Relaxed structures from a DFT study of Sb on Ir's site at the 1/2⟨110⟩ 60° dislocation in Ir (Fm-3m)

They can include metastable forms and reference structures, such as a clean host or a free molecule. Learned potentials proposed many of the starting structures, and made any amorphous part.

The defect in the dipole's cell (Ir629Sb), relaxed in PBEsol with the first 429 atoms held:
630
Lattice="41.2196 0 -0.6772 1.2199 26.5685 0.7014 0 0 8.1259" pbc="T T T"
Ir 29.19 1.041 -0.292
Ir 24.336 1.26 -0.314
Ir 26.027 3.374 -0.24
Ir 27.737 5.492 -0.171
Ir 22.82 5.698 -0.175
Ir 24.94 7.872 -0.109
Ir 20.484 8.04 -0.073
Ir 26.536 10.019 -0.053
Ir 41.806 18.627 -0.056
Ir 16.011 7.983 0.024
Ir 21.998 10.23 -0.01
Ir 28.119 12.183 -0.007
Ir 23.564 12.403 0.025
Ir 29.71 14.351 0.036
Ir 17.475 10.246 0.074
Ir 19.005 12.484 0.07
Ir 25.146 14.57 0.064
Ir 15.953 14.682 0.139
Ir 20.551 14.695 0.09
Ir 31.289 16.51 0.081
Ir 26.728 16.74 0.107
Ir 22.118 16.889 0.12
Ir 37.31 18.581 0.092
Ir 32.864 18.65 0.14
Ir 12.946 10.178 0.213
Ir 14.444 12.432 0.158
Ir 11.351 14.57 0.23
Ir 28.342 18.902 0.157
Ir 23.715 19.074 0.159
Ir 35.217 20.875 0.216
Ir 30.177 21.048 0.21
Ir 25.382 21.24 0.206
Ir 11.497 7.925 0.259
Ir 9.859 12.287 0.304
Ir 40.238 20.882 0.269
Ir 36.831 23.016 0.337
Ir 31.897 23.159 0.285
Ir 27.056 23.379 0.269
Ir 28.732 25.497 0.338
Ir 23.893 25.694 0.313
Ir 8.376 9.992 0.387
Ir 6.76 14.384 0.36
Ir 3.665 16.476 0.445
Ir 33.594 25.281 0.363
Ir 41.779 23.073 0.463
Ir 7.292 1.122 0.678
Ir 8.803 3.365 0.669
Ir 10.305 5.602 0.677
Ir 12.145 1.304 0.775
Ir 17.028 1.386 0.948
Ir 13.699 3.519 0.879
Ir 21.9 1.357 1.022
Ir 18.641 3.585 1.041
Ir 26.766 1.15 1.052
Ir 28.447 3.265 1.122
Ir 23.597 3.489 1.104
Ir 15.245 5.711 1.092
Ir 25.317 5.599 1.183
Ir 20.22 5.746 1.175
Ir 27.206 7.746 1.238
Ir 18.258 8.008 1.315
Ir 22.705 7.995 1.259
Ir 24.265 10.141 1.319
Ir 3.972 20.985 1.343
Ir 19.733 10.259 1.379
Ir 25.842 12.299 1.363
Ir 21.284 12.469 1.398
Ir 27.432 14.466 1.405
Ir 22.851 14.649 1.43
Ir 39.549 18.618 1.397
Ir 5.482 23.209 1.39
Ir 6.988 25.452 1.382
Ir 13.752 7.978 1.495
Ir 15.216 10.219 1.49
Ir 16.726 12.467 1.462
Ir 13.652 14.636 1.533
Ir 18.251 14.704 1.465
Ir 29.015 16.632 1.451
Ir 24.428 16.827 1.468
Ir 15.171 16.891 1.512
Ir 19.802 16.921 1.481
Ir 35.088 18.574 1.476
Ir 30.62 18.785 1.506
Ir 12.038 19.034 1.535
Ir 26.037 19 1.513
Ir 16.707 19.131 1.51
Ir 21.382 19.122 1.511
Ir 8.789 21.141 1.481
Ir 13.537 21.285 1.504
Ir 18.272 21.353 1.531
Ir 10.291 23.387 1.456
Ir 15.081 23.522 1.514
Ir 11.82 25.629 1.454
Ir 12.154 12.372 1.579
Ir 9.054 14.484 1.645
Ir 10.546 16.768 1.584
Ir 7.398 18.868 1.626
Ir 32.638 20.94 1.566
Ir 37.769 20.859 1.583
Ir 27.77 21.151 1.564
Ir 23.007 21.306 1.554
Ir 29.471 23.274 1.63
Ir 24.653 23.467 1.613
Ir 19.867 23.557 1.579
Ir 16.652 25.742 1.564
Ir 21.483 25.749 1.647
Ir 9.222 7.81 1.74
Ir 10.664 10.097 1.656
Ir 7.565 12.187 1.735
Ir 5.95 16.577 1.71
Ir 39.316 23.04 1.737
Ir 34.341 23.053 1.656
Ir 31.159 25.386 1.703
Ir 26.309 25.604 1.682
Ir 2.84 18.652 1.851
Ir 9.719 1.218 2.072
Ir 11.224 3.461 2.081
Ir 14.583 1.353 2.225
Ir 19.468 1.397 2.347
Ir 16.165 3.555 2.34
Ir 12.782 5.647 2.277
Ir 29.19 1.041 2.416
Ir 24.336 1.26 2.395
Ir 21.138 3.581 2.435
Ir 1.477 20.935 2.418
Ir 26.027 3.374 2.469
Ir 27.737 5.492 2.538
Ir 17.706 5.741 2.507
Ir 22.82 5.698 2.534
Ir 24.94 7.872 2.6
Ir 20.484 8.04 2.636
Ir 16.011 7.983 2.732
Ir 26.536 10.019 2.656
Ir 21.998 10.23 2.698
Ir 28.119 12.183 2.702
Ir 23.564 12.403 2.733
Ir 29.71 14.351 2.745
Ir 41.806 18.627 2.653
Ir 3.046 23.114 2.665
Ir 17.475 10.246 2.783
Ir 19.005 12.484 2.778
Ir 25.146 14.57 2.772
Ir 15.953 14.682 2.848
Ir 20.551 14.695 2.799
Ir 31.289 16.51 2.79
Ir 26.728 16.74 2.816
Ir 17.486 16.921 2.847
Ir 22.118 16.889 2.828
Ir 37.31 18.581 2.8
Ir 32.864 18.65 2.849
Ir 6.395 21.055 2.807
Ir 11.166 21.22 2.848
Ir 7.888 23.301 2.78
Ir 12.688 23.464 2.837
Ir 9.407 25.544 2.772
Ir 12.946 10.178 2.922
Ir 14.444 12.432 2.867
Ir 11.351 14.57 2.938
Ir 12.857 16.839 2.896
Ir 28.342 18.902 2.866
Ir 9.711 18.96 2.923
Ir 14.371 19.093 2.871
Ir 19.045 19.142 2.863
Ir 23.715 19.074 2.867
Ir 35.217 20.875 2.925
Ir 30.177 21.048 2.919
Ir 25.382 21.24 2.915
Ir 15.905 21.333 2.87
Ir 20.639 21.343 2.898
Ir 17.475 23.554 2.904
Ir 14.233 25.7 2.857
Ir 11.497 7.925 2.968
Ir 9.859 12.287 3.013
Ir 8.244 16.68 2.993
Ir 40.238 20.882 2.977
Ir 36.831 23.016 3.045
Ir 31.897 23.159 2.993
Ir 27.056 23.379 2.977
Ir 22.258 23.529 2.953
Ir 28.732 25.497 3.046
Ir 23.893 25.694 3.022
Ir 19.07 25.762 2.969
Ir 8.376 9.992 3.096
Ir 6.76 14.384 3.069
Ir 5.106 18.754 3.079
Ir 33.594 25.281 3.072
Ir 3.665 16.476 3.154
Ir 41.779 23.073 3.171
Ir 7.292 1.122 3.386
Ir 8.803 3.365 3.377
Ir 10.305 5.602 3.386
Ir 12.145 1.304 3.484
Ir 13.699 3.519 3.587
Ir 17.028 1.386 3.657
Ir 21.9 1.357 3.731
Ir 18.641 3.585 3.749
Ir 26.766 1.15 3.761
Ir 28.447 3.265 3.831
Ir 23.597 3.489 3.813
Ir 15.245 5.711 3.801
Ir 25.317 5.599 3.892
Ir 20.22 5.746 3.883
Ir 27.206 7.746 3.947
Ir 18.258 8.008 4.023
Ir 22.705 7.995 3.968
Ir 24.265 10.141 4.028
Ir 19.733 10.259 4.088
Ir 25.842 12.299 4.071
Ir 21.284 12.469 4.106
Ir 27.432 14.466 4.114
Ir 22.851 14.649 4.139
Ir 39.549 18.618 4.106
Ir 3.972 20.985 4.051
Ir 5.482 23.209 4.098
Ir 6.988 25.452 4.091
Ir 13.752 7.978 4.203
Ir 15.216 10.219 4.199
Ir 16.726 12.467 4.17
Ir 13.652 14.636 4.241
Ir 18.251 14.704 4.174
Ir 29.015 16.632 4.16
Ir 24.428 16.827 4.177
Ir 15.171 16.891 4.221
Ir 19.802 16.921 4.19
Ir 35.088 18.574 4.184
Ir 30.62 18.785 4.215
Ir 12.038 19.034 4.244
Ir 26.037 19 4.222
Ir 16.707 19.132 4.218
Ir 21.382 19.122 4.219
Ir 8.789 21.141 4.19
Ir 13.537 21.285 4.213
Ir 18.272 21.353 4.239
Ir 10.291 23.387 4.164
Ir 15.081 23.522 4.222
Ir 11.82 25.629 4.163
Ir 12.154 12.372 4.288
Ir 10.546 16.768 4.292
Ir 7.398 18.868 4.335
Ir 32.638 20.94 4.275
Ir 37.769 20.859 4.292
Ir 27.77 21.151 4.273
Ir 23.007 21.306 4.263
Ir 29.471 23.274 4.339
Ir 24.653 23.467 4.322
Ir 19.867 23.557 4.287
Ir 16.652 25.742 4.273
Ir 9.222 7.81 4.449
Ir 10.664 10.097 4.365
Ir 7.565 12.187 4.444
Ir 9.054 14.484 4.353
Ir 5.95 16.577 4.419
Ir 39.316 23.04 4.446
Ir 34.341 23.053 4.365
Ir 31.159 25.386 4.411
Ir 26.309 25.604 4.39
Ir 21.483 25.749 4.355
Ir 2.84 18.652 4.56
Ir 9.719 1.218 4.78
Ir 11.224 3.461 4.79
Ir 14.583 1.353 4.933
Ir 16.165 3.555 5.048
Ir 12.782 5.647 4.985
Ir 29.19 1.041 5.125
Ir 24.336 1.26 5.103
Ir 19.468 1.397 5.056
Ir 21.138 3.581 5.144
Ir 1.477 20.935 5.127
Ir 26.027 3.374 5.178
Ir 27.737 5.492 5.246
Ir 17.706 5.741 5.216
Ir 22.82 5.698 5.243
Ir 24.94 7.872 5.308
Ir 20.484 8.04 5.344
Ir 16.011 7.983 5.441
Ir 26.536 10.019 5.365
Ir 21.998 10.23 5.407
Ir 28.119 12.183 5.411
Ir 23.564 12.403 5.442
Ir 41.806 18.627 5.361
Ir 3.046 23.114 5.374
Ir 17.475 10.246 5.492
Ir 19.005 12.484 5.487
Ir 29.71 14.351 5.454
Ir 25.146 14.57 5.481
Ir 20.551 14.695 5.508
Ir 31.289 16.51 5.499
Ir 26.728 16.74 5.525
Ir 22.118 16.889 5.537
Ir 37.31 18.581 5.509
Ir 6.395 21.055 5.516
Ir 7.888 23.301 5.489
Ir 12.688 23.464 5.546
Ir 9.407 25.544 5.481
Ir 12.946 10.178 5.63
Ir 14.444 12.432 5.576
Ir 11.351 14.57 5.647
Ir 15.953 14.682 5.556
Ir 12.857 16.839 5.605
Ir 17.486 16.921 5.556
Ir 32.864 18.65 5.557
Ir 28.342 18.902 5.574
Ir 9.711 18.96 5.631
Ir 14.371 19.093 5.58
Ir 19.045 19.142 5.572
Ir 23.715 19.074 5.576
Ir 35.217 20.875 5.634
Ir 30.177 21.048 5.628
Ir 11.166 21.22 5.557
Ir 25.382 21.24 5.623
Ir 15.905 21.333 5.579
Ir 20.639 21.343 5.607
Ir 17.475 23.554 5.613
Ir 14.233 25.7 5.565
Ir 11.497 7.925 5.676
Ir 9.859 12.287 5.722
Ir 8.244 16.68 5.702
Ir 40.238 20.882 5.686
Ir 31.897 23.159 5.702
Ir 27.056 23.379 5.686
Ir 22.258 23.529 5.662
Ir 23.893 25.694 5.73
Ir 19.07 25.762 5.678
Ir 8.376 9.992 5.804
Ir 6.76 14.384 5.778
Ir 5.106 18.754 5.788
Ir 36.831 23.016 5.754
Ir 33.594 25.281 5.78
Ir 28.732 25.497 5.755
Ir 3.665 16.476 5.862
Ir 41.779 23.073 5.88
Ir 7.292 1.122 6.095
Ir 8.803 3.365 6.086
Ir 10.305 5.602 6.094
Ir 12.145 1.304 6.192
Ir 13.699 3.519 6.296
Ir 17.028 1.386 6.366
Ir 21.9 1.357 6.439
Ir 26.766 1.15 6.47
Ir 28.447 3.265 6.539
Ir 23.597 3.489 6.521
Ir 18.641 3.585 6.458
Ir 15.245 5.711 6.509
Ir 25.317 5.599 6.6
Ir 20.22 5.746 6.592
Ir 27.206 7.746 6.655
Ir 18.258 8.008 6.732
Ir 22.705 7.995 6.677
Ir 24.265 10.141 6.737
Ir 19.733 10.259 6.796
Ir 25.842 12.299 6.78
Ir 21.284 12.469 6.815
Ir 27.432 14.466 6.823
Ir 22.851 14.649 6.848
Ir 39.549 18.618 6.814
Ir 3.972 20.985 6.76
Ir 5.482 23.209 6.807
Ir 6.988 25.452 6.799
Ir 13.752 7.978 6.912
Ir 15.216 10.219 6.908
Ir 16.726 12.467 6.879
Ir 18.251 14.704 6.882
Ir 29.015 16.632 6.869
Ir 24.428 16.827 6.886
Ir 15.171 16.891 6.929
Ir 19.802 16.921 6.899
Ir 35.088 18.574 6.893
Ir 30.62 18.785 6.923
Ir 26.037 19 6.931
Ir 16.707 19.132 6.927
Ir 21.382 19.122 6.928
Ir 8.789 21.141 6.899
Ir 13.537 21.285 6.922
Ir 18.272 21.353 6.948
Ir 10.291 23.387 6.873
Ir 15.081 23.522 6.931
Ir 11.82 25.629 6.871
Ir 12.154 12.372 6.997
Ir 13.652 14.636 6.95
Ir 10.546 16.768 7.001
Ir 7.398 18.868 7.043
Ir 12.038 19.034 6.952
Ir 32.638 20.94 6.983
Ir 37.769 20.859 7.001
Ir 27.77 21.151 6.981
Ir 23.007 21.306 6.971
Ir 29.471 23.274 7.048
Ir 24.653 23.467 7.03
Ir 19.867 23.557 6.996
Ir 16.652 25.742 6.982
Ir 10.664 10.097 7.074
Ir 9.054 14.484 7.062
Ir 5.95 16.577 7.128
Ir 34.341 23.053 7.074
Ir 31.159 25.386 7.12
Ir 26.309 25.604 7.099
Ir 21.483 25.749 7.064
Ir 9.222 7.81 7.158
Ir 7.565 12.187 7.153
Ir 39.316 23.04 7.155
Ir 2.84 18.652 7.269
Ir 9.719 1.218 7.489
Ir 11.224 3.461 7.498
Ir 14.583 1.353 7.642
Ir 12.782 5.647 7.694
Ir 19.468 1.397 7.765
Ir 16.165 3.555 7.757
Ir 1.477 20.935 7.836
Ir 21.138 3.581 7.852
Ir 17.706 5.741 7.925
Ir 3.046 23.114 8.083
Ir 6.395 21.055 8.225
Ir 7.888 23.301 8.198
Ir 9.407 25.544 8.19
Ir 12.857 16.839 8.313
Ir 17.486 16.921 8.265
Ir 9.711 18.96 8.34
Ir 14.371 19.093 8.289
Ir 19.045 19.142 8.28
Ir 11.166 21.22 8.266
Ir 15.905 21.333 8.287
Ir 20.639 21.343 8.316
Ir 12.688 23.464 8.254
Ir 17.475 23.554 8.321
Ir 14.233 25.7 8.274
Ir 8.244 16.68 8.411
Ir 22.258 23.529 8.371
Ir 19.07 25.762 8.387
Ir 5.106 18.754 8.497
Ir 34.02 0.874 -0.262
Ir 38.848 0.85 -0.193
Ir 35.624 3.037 -0.197
Ir 30.852 3.169 -0.223
Ir 32.506 5.322 -0.163
Ir 40.432 3.056 -0.131
Ir 37.214 5.213 -0.144
Ir 34.136 7.5 -0.118
Sb 38.82 7.457 -0.114
Ir 29.499 7.64 -0.119
Ir 35.733 9.695 -0.084
Ir 40.389 9.741 -0.11
Ir 31.111 9.811 -0.072
Ir 37.289 11.914 -0.062
Ir 38.824 14.136 -0.052
Ir 40.341 16.38 -0.073
Ir 32.691 11.985 -0.031
Ir 34.264 14.159 0.004
Ir 35.822 16.356 0.029
Ir 5.272 12.092 0.448
Ir 38.46 25.212 0.425
Ir 2.285 7.551 0.545
Ir 6.925 7.704 0.469
Ir 3.777 9.813 0.503
Ir 2.171 14.209 0.517
Ir 2.465 0.948 0.603
Ir 4 3.189 0.607
Ir 0.763 5.301 0.563
Ir 5.508 5.435 0.587
Ir 0.681 11.971 0.553
Ir 36.43 0.841 1.12
Ir 31.606 0.94 1.074
Ir 33.245 3.095 1.145
Ir 38.033 3.038 1.188
Ir 39.629 5.22 1.245
Ir 34.87 5.27 1.201
Ir 30.128 5.397 1.186
Ir 31.809 7.558 1.234
Ir 36.441 7.47 1.259
Ir 41.2 7.498 1.252
Ir 33.417 9.738 1.277
Ir 38.036 9.728 1.283
Ir 28.816 9.905 1.29
Ir 34.99 11.928 1.31
Ir 39.591 11.924 1.269
Ir 30.4 12.075 1.335
Ir 36.543 14.132 1.335
Ir 41.104 14.167 1.257
Ir 38.083 16.357 1.339
Ir 2.133 25.275 1.272
Ir 31.985 14.241 1.376
Ir 33.557 16.405 1.414
Ir 36.024 25.216 1.742
Ir 6.082 9.895 1.807
Ir 4.467 14.289 1.794
Ir 40.907 25.238 1.843
Ir 0.053 0.877 1.903
Ir 1.604 3.116 1.933
Ir 3.134 5.361 1.928
Ir 4.612 7.619 1.87
Ir 1.469 9.752 1.897
Ir 2.976 12.014 1.862
Ir 1.387 16.414 1.887
Ir 4.876 1.03 1.997
Ir 6.401 3.274 1.99
Ir 7.894 5.522 1.959
Ir 34.018 0.872 2.447
Ir 38.847 0.847 2.516
Ir 35.641 3.054 2.513
Ir 30.851 3.169 2.486
Ir 32.502 5.32 2.546
Ir 40.439 3.047 2.584
Ir 37.247 5.255 2.565
Ir 34.126 7.501 2.598
Ir 38.821 7.471 2.61
Ir 29.499 7.641 2.592
Ir 35.728 9.699 2.63
Ir 40.367 9.701 2.597
Ir 31.109 9.811 2.636
Ir 40.341 16.38 2.635
Ir 37.285 11.924 2.655
Ir 32.69 11.985 2.676
Ir 38.825 14.14 2.657
Ir 34.263 14.162 2.712
Ir 35.822 16.355 2.74
Ir 4.559 25.355 2.693
Ir 38.461 25.211 3.134
Ir 6.924 7.704 3.179
Ir 3.78 9.815 3.211
Ir 5.272 12.092 3.157
Ir 2.173 14.213 3.226
Ir 2.467 0.945 3.312
Ir 3.999 3.189 3.315
Ir 0.768 5.297 3.276
Ir 5.511 5.435 3.295
Ir 2.295 7.55 3.258
Ir 0.672 11.955 3.261
Ir 36.43 0.844 3.827
Ir 31.607 0.942 3.783
Ir 38.035 3.046 3.894
Ir 33.25 3.096 3.852
Ir 34.877 5.274 3.908
Ir 39.619 5.256 3.936
Ir 30.125 5.397 3.895
Ir 36.477 7.471 3.948
Ir 41.166 7.494 3.944
Ir 31.821 7.558 3.944
Ir 33.413 9.744 3.986
Ir 38.046 9.689 3.971
Ir 28.816 9.906 3.999
Ir 34.984 11.929 4.019
Ir 39.591 11.916 3.975
Ir 30.4 12.075 4.043
Ir 36.545 14.121 4.043
Ir 41.105 14.162 3.964
Ir 38.082 16.359 4.048
Ir 2.133 25.274 3.983
Ir 31.985 14.24 4.084
Ir 33.556 16.405 4.123
Ir 6.083 9.894 4.515
Ir 4.467 14.288 4.503
Ir 36.026 25.218 4.451
Ir 0.047 0.888 4.612
Ir 1.611 3.114 4.643
Ir 3.139 5.356 4.637
Ir 4.601 7.618 4.581
Ir 1.464 9.748 4.604
Ir 2.973 12.012 4.569
Ir 1.386 16.412 4.596
Ir 40.91 25.236 4.552
Ir 4.877 1.031 4.705
Ir 6.401 3.273 4.699
Ir 7.894 5.52 4.668
Ir 38.846 0.847 5.225
Ir 34.018 0.872 5.154
Ir 35.641 3.054 5.223
Ir 30.852 3.169 5.194
Ir 40.438 3.047 5.279
Ir 32.502 5.32 5.254
Ir 37.247 5.254 5.276
Ir 34.127 7.5 5.295
Ir 38.823 7.467 5.286
Ir 29.499 7.64 5.296
Ir 35.729 9.698 5.33
Ir 40.366 9.701 5.309
Ir 31.109 9.811 5.346
Ir 40.342 16.38 5.344
Ir 37.287 11.923 5.35
Ir 32.69 11.985 5.387
Ir 38.825 14.14 5.365
Ir 34.264 14.161 5.422
Ir 35.822 16.355 5.444
Ir 4.561 25.355 5.402
Ir 38.461 25.211 5.842
Ir 6.924 7.704 5.884
Ir 3.779 9.815 5.92
Ir 5.271 12.092 5.865
Ir 2.173 14.213 5.933
Ir 2.466 0.945 6.021
Ir 3.999 3.189 6.025
Ir 0.769 5.297 5.976
Ir 5.511 5.435 6.004
Ir 2.295 7.55 5.955
Ir 0.672 11.955 5.972
Ir 36.43 0.84 6.534
Ir 31.605 0.941 6.492
Ir 38.032 3.038 6.602
Ir 33.244 3.094 6.559
Ir 39.63 5.217 6.624
Ir 34.871 5.269 6.615
Ir 30.127 5.397 6.604
Ir 36.442 7.467 6.639
Ir 41.202 7.497 6.634
Ir 31.809 7.559 6.654
Ir 33.417 9.739 6.695
Ir 38.04 9.721 6.666
Ir 28.816 9.905 6.708
Ir 34.991 11.928 6.727
Ir 39.591 11.923 6.683
Ir 41.104 14.167 6.671
Ir 2.132 25.274 6.688
Ir 30.4 12.074 6.752
Ir 36.543 14.133 6.754
Ir 31.986 14.24 6.793
Ir 33.557 16.405 6.832
Ir 38.083 16.357 6.756
Ir 6.082 9.895 7.224
Ir 4.467 14.289 7.212
Ir 36.024 25.216 7.16
Ir 0.053 0.878 7.323
Ir 3.135 5.362 7.346
Ir 4.612 7.619 7.29
Ir 1.469 9.752 7.311
Ir 2.976 12.014 7.276
Ir 1.387 16.413 7.305
Ir 40.907 25.238 7.261
Ir 4.876 1.031 7.414
Ir 1.605 3.116 7.351
Ir 6.4 3.274 7.407
Ir 7.894 5.521 7.377
Ir 4.56 25.354 8.111
